Calculated properties

Q: What does PBEsol+DMFT give for NbWZr2S8 [P3m1]?
A: The largest screened d-shell local moment in the paramagnetic phase is 0.271 Bohr magnetons, the largest instantaneous d-electron local moment is 1.696 Bohr magnetons and the effective mass enhancement is 1.177.

Task: estimate the PBEsol+DMFT result for Ta2Ni12AlGa [I4/mmm].
Answer: largest screened d-shell local moment in the paramagnetic phase 0.050 Bohr magnetons, largest instantaneous d-electron local moment 1.029 Bohr magnetons and effective mass enhancement 1.240

Task: estimate the PBEsol+DMFT result for NiGaF5 [Immm].
Answer: largest screened d-shell local moment in the paramagnetic phase 1.945 Bohr magnetons and largest instantaneous d-electron local moment 1.959 Bohr magnetons

Task: estimate the PBEsol+DMFT result for Mn2SnPb3 [Fmm2] (biaxial ε∥ = -1.2%, (001) plane).
Answer: largest screened d-shell local moment in the paramagnetic phase 3.088 Bohr magnetons and largest instantaneous d-electron local moment 3.337 Bohr magnetons

Task: estimate the PBEsol+DMFT result for Co3Cu2 [R-3m].
Answer: largest screened d-shell local moment in the paramagnetic phase 0.763 Bohr magnetons, largest instantaneous d-electron local moment 1.603 Bohr magnetons and effective mass enhancement 2.110

Q: What does PBEsol+DMFT give for TiNiO3 [R3c] (remark: not the ground state)?
A: The largest screened d-shell local moment in the paramagnetic phase is 1.847 Bohr magnetons and the largest instantaneous d-electron local moment is 1.892 Bohr magnetons.

Task: estimate the PBEsol+DMFT result for Li2MnSiSe4 [I-42m] (biaxial ε∥ = +0.75%, (001) plane).
Answer: largest screened d-shell local moment in the paramagnetic phase 4.833 Bohr magnetons and largest instantaneous d-electron local moment 4.851 Bohr magnetons

Task: estimate the PBEsol+DMFT result for Nb2Os3Sn2 [R3m].
Answer: largest screened d-shell local moment in the paramagnetic phase 0.061 Bohr magnetons and largest instantaneous d-electron local moment 1.675 Bohr magnetons